DFT results

MgSnO2I2 (Pmm2, orthorhombic), sheet, 1L nanosheet / PBE+D3(BJ) / cleaving energy 0.4 J/m2
Hf2ZrTiNb2N6 (C2, monoclinic) / DFT-PBE (remark: doubtful: it includes the strain energy of another functional's geometry) / ΔH_f -1.5 eV per atom